{"compound": "Ta2Nb2MoP5", "space_group": "P-6m2", "method": "optB88-vdW", "near-Fermi-level density of states (DOS, window half-width ≈ 0.4 eV) [states/eV per atom]": 0.321}
{"compound": "ThPt4Ge12", "space_group": "Im-3", "system": "Au_Pt defect, 1 in 8", "method": "DFT-HSE06", "ΔE_sub [eV]": 1.34}
{"compound": "KEuSiS4", "space_group": "P21/m", "system": "V_Si[0] defect, 28-atom cell", "method": "DFT-PBEsol", "near-Fermi-level density of states (DOS, window half-width ≈ 0.4 eV) [states/eV per atom]": 1.178, "spin polarization ratio near the Fermi energy [%]": 85.52, "total magnetic moment per cell [μB]": 24.65, "highest spin magnetic moment among all atomic sites [μB]": 6.520}
{"compound": "Sc6Sn2O", "space_group": "Fm-3m", "method": "DFT-HSE06", "near-Fermi-level density of states (DOS, window half-width ≈ 0.2 eV) [states/eV per atom]": 0.967}